First-principles data

[DFT (r2SCAN)] NaMgF3 [Pnma]: mean Na on-site force constant = 53 N/m, mean Mg on-site force constant = 214 N/m, mean F on-site force constant = 111 N/m